crystal & space group & case & theory & remark & result \\
\hline
tetragonal Sr$_{2}$Ag$_{2}$MnO$_{2}$Se$_{2}$ & I4/mmm & - & SOGGA11 & - & density of states within about 0.2 eV of the Fermi level 0.180 states/eV per atom; spin polarisation near the Fermi level -35.26 %; largest spin moment on one atom 4.123 μB \\
orthorhombic Zr$_{2}$Ga$_{3}$ & Cmcm & - & PBEsol & without LO-TO splitting & highest zone-center phonon 313 cm-1 \\
monoclinic YAgSSe & P2$_{1}$ & 4 GPa & optB88-vdW & - & electron effective mass 0.47 m_e \\
tetragonal InScSe$_{2}$ & P4/mmm & - & HSE06 & doubtful: it includes the strain energy of another functional's geometry & formation energy -1.02 eV/atom \\
orthorhombic V$_{2}$CSn & Ama2 & - & HSE06 & doubtful: it includes the strain energy of another functional's geometry & formation energy 0.55 eV/atom \\
trigonal Sc$_{2}$H$_{2}$FBr$_{3}$ & P3m1 & - & r²SCAN+D3(BJ) & - & volume 16.8 Å³/atom \\
cubic IrPt & Pm$\bar{3}$m & - & PET-OMAD-S (machine-learned potential) & - & volume 14.8 Å³/atom \\
monoclinic Sn$_{2}$H$_{2}$Cl$_{4}$ & P2$_{1}$/c & - & rVV10 & - & calculated band gap 2.79 eV \\